Task: estimate the r2SCAN+SOC result for TaPtNi2 in P4/mmm.
Answer: density of states within about 0.2 eV of the Fermi energy 1.175 states/eV per atom